{"formula": "monoclinic Mn2Tl2Cl7", "sg": "#12", "xc": "r2SCAN+U+rVV10 shifted to the HSE06 gap", "refractive index at long wavelengths": 2.68, "electronic permittivity": 7.18, "refractive index at 589 nm": 2.05, "birefringence at long wavelengths": 1.381, "birefringence at 589 nm": 0.402, "onset of direct absorption at 1 per μm [eV]": 0.73}